Computed values

* hexagonal MnRhP [P-62m], (Mn_Rh + Rh_Mn) defect complex, charge: 0: r2SCAN meta-GGA energy to exchange two nearby atoms 0.65 eV
* Ca3NbN3 [Cmcm], Ca and Nb on each other's sites, charge: 0: r2SCAN meta-GGA energy to exchange two nearby atoms 3.05 eV
* cubic La4MgRu [F-43m], (La_Mg + Mg_La) defect complex, charge: 0: r2SCAN meta-GGA energy to exchange two nearby atoms 0.70 eV
* trigonal ordered ZnTe0.5Se0.5 [P3m1], (Te_Zn + Zn_Te) defect complex, charge: 0: r2SCAN+rVV10 energy to exchange two nearby atoms 4.55 eV
* hexagonal YZn3P3 [P63/mmc], (Y_Zn + Zn_Y) defect complex, charge: 0: r2SCAN meta-GGA (remark: ends as another defect, in which an exchanged atom lies far from the site that it was given) energy to exchange two nearby atoms 2.06 eV
* tetragonal AgMg2GaS4 [I-42m], (Ag_Mg + Mg_Ag) defect complex, charge: 0: r2SCAN meta-GGA energy to exchange two nearby atoms 0.52 eV
* zinc-blende CdTe [F-43m], (Cd_Te + Te_Cd) defect complex, charge: 0: r2SCAN+rVV10 energy to exchange two nearby atoms 4.88 eV
* monoclinic HfTe3 [P21/m], (Hf_Te + Te_Hf) defect complex, charge: 0: r2SCAN+rVV10 (remark: ends as another defect, in which an exchanged atom lies far from the site that it was given) energy to exchange two nearby atoms 2.66 eV
* monoclinic SrN [C2/m], (N_Sr + Sr_N) defect complex, charge: 0: r2SCAN meta-GGA (remark: ends as another defect, in which an exchanged atom lies far from the site that it was given) energy to exchange two nearby atoms 6.02 eV
* hexagonal NiCu [P63/mmc], (Cu_Ni + Ni_Cu) defect complex, charge: 0: r2SCAN meta-GGA energy to exchange two nearby atoms 0.09 eV
* hexagonal Rh7B3 [P63mc], (B_Rh + Rh_B) defect complex, charge: 0: r2SCAN meta-GGA (remark: ends as another defect, in which an exchanged atom lies far from the site that it was given) energy to exchange two nearby atoms 4.60 eV
* cubic GaMo4Se8, (Ga_Mo + Mo_Ga) defect complex, charge: 0: r2SCAN meta-GGA energy to exchange two nearby atoms 2.96 eV
* wurtzite BP [P63mc], B and P on each other's sites, charge: 0: r2SCAN meta-GGA energy to exchange two nearby atoms 2.55 eV
* hexagonal Mg15Cr [P-6m2], (Cr_Mg + Mg_Cr) defect complex, charge: 0: r2SCAN meta-GGA energy to exchange two nearby atoms -0.12 eV
* Sr2CaP4 [Fdd2], Ca and Sr on each other's sites, charge: 0: r2SCAN+rVV10 energy to exchange two nearby atoms 0.06 eV